According to r2SCANh, K$_{2}$NaBi [P6$_{3}$/mmc] (-3% biaxial (0001) strain at constant perpendicular cell length) has a computed min. direct gap of 0.746 eV.
According to HSE06 hybrid DFT, CdZnSi$_{2}$SbP$_{3}$ [P1] (at 6 GPa) has a computed min. direct gap of 1.499 eV.
At the GGA-PBEsol level, SrBi$_{2}$O$_{6}$ [P$\bar{3}$1m] (under biaxial strain of +1.5% in the (10$\bar{1}$0) plane) shows a computed min. direct gap of 1.549 eV.
At the HSEsol level, ScSnSbTe$_{4}$ [R3m] (+2% uniaxial deformation along [0001]) shows a computed min. direct gap of 0.736 eV.